A film, in (10-10) orientation, of CaCdCs2I6 (thickness: approx. 7 Å) was studied in rev-vdW-DF2, where its ionization potential equals 5.53 eV. Within PBEsol, the (110) surface of RuAsSe (P21/c) (8.2 Å film) is found to have an ionization potential of 4.95 eV. The (100) surface of GeO4Ti (C2/m) (14.0 Å thick layer) was studied in HSE06, where its ionization potential equals 7.24 eV. Within HSE06+D3, a two-dimensional crystal of Hf3S4Se2 (P31m) (4 monolayers) (remark: doubtful) is found to have an ionization potential of 6.49 eV. The (100) surface of BaFS (C2/m) (8.8 Å thick layer) was studied in PBEsol, where its ionization potential equals 3.24 eV. Within HSE06, the (0001) surface of magnesium bismuthide (R-3c) (11.5 Å thick layer) is found to have an ionization potential of 5.42 eV. The (010) surface of β-HNSr (5.8 Å thick layer) was studied in HSE12, where its ionization potential equals 3.32 eV. The (001) surface of Al2O7V2 (C2/c) (14.5 Å thick layer) was studied in r2SCAN, where its ionization potential equals 4.99 eV. Within HSE06+D3(BJ), a two-dimensional crystal of MoS2Se2W (Pmc21) (2 monolayers) is found to have an ionization potential of 5.62 eV. The (100) surface of orthorhombic GaLuO3 (11.0 Å thick layer) was studied in LDA, where its ionization potential equals 6.58 eV. Within PBEsol, a (001) film of CaTiF6 (about 8 Å thick, with Cl for the outermost F) is found to have an ionization potential of 8.16 eV. The (11-20) surface of Cd4MgS2Te3 (R3m) (4.4 Å thick layer) was studied in HSE06, where its ionization potential equals 6.24 eV. Within HSE06, the (100) surface of K2NbO4Rb (I-42m) (8.9 Å thick layer) is found to have an ionization potential of 6.13 eV. Within MGGAC, the (11-20) surface of Br2Li4NNa (R-3m) (5.7 Å thick layer) is found to have an ionization potential of 3.61 eV. Within SG4, the (110) surface of GeO6Ti2 (C2/c) (7.7 Å thick layer) is found to have an ionization potential of 7.85 eV. Within HSEsol, the (110) surface of CrCs2F6Na (Fm-3m) (6.1 Å thick layer) is found to have an ionization potential of 6.42 eV. The (100) surface of Rb2AsOF5 (I4mm) (5.9 Å film) was studied in r2SCAN+D3(BJ), where its ionization potential equals 6.46 eV. The (11-20) surface of Cd2HgSSe2 (P3m1) (6.4 Å film) was studied in r2SCAN, where its ionization potential equals 5.80 eV. Within r2SCAN, the (100) surface of Al6AsSb5 (C2) (6.4 Å thick layer) is found to have an ionization potential of 5.31 eV. A film, in (010) orientation, of Cl3Li2Tl (thickness t ≈ 8 Å (ordered-cell indices), Cs substitution at the outermost Tl sites) was studied in TASK, where its ionization potential equals 6.12 eV. The (010) surface of wolframite-type magnesium molybdate (17.1 Å thick layer) was studied in WC, where its ionization potential equals 6.56 eV. Within vdW-DF, the (010) surface of potassium tantalate (C2/c) (10.6 Å thick layer) is found to have an ionization potential of 5.82 eV. The (010) surface of O2PdRb2 (Immm) (9.2 Å thick layer) was studied in LDA, where its ionization potential equals 3.09 eV. The (110) surface of magnesium boron nitride (P4/mmm) (6.5 Å thick layer) was studied in BLYP, where its ionization potential equals 3.64 eV. The (110) surface of half-Heusler RhSbTi (6.4 Å thick layer) was studied in HSE06, where its ionization potential equals 4.40 eV. Within HISS, the (100) surface of Pb3S4SeSn2 (I4mm) (8.3 Å thick layer) is found to have an ionization potential of 4.74 eV. Within WC, the (100) surface of CdTe5Zn4 (I-4) (19.4 Å thick layer) is found to have an ionization potential of 5.13 eV. Within r2SCAN, the (010) surface of O4Sr2Zr (Pbam) (15.3 Å thick layer) is found to have an ionization potential of 4.48 eV. Within r2SCAN, the (110) surface of Cd2SeTe (I-42d) (6.7 Å thick layer) is found to have an ionization potential of 5.67 eV. A film, in (001) orientation, of AgRbS3 (thickness t ≈ 10 Å (ordered-cell indices), O substitution at the outermost S sites) was studied in HSE06, where its ionization potential equals 4.59 eV. A two-dimensional crystal of Ge4SSeTe2 was studied in HSE06 (remark: doubtful), where its ionization potential equals 4.34 eV. A two-dimensional crystal of F2HfO6P2 (P-3m1) (1L) was studied in HSE06+D3, where its ionization potential equals 9.23 eV.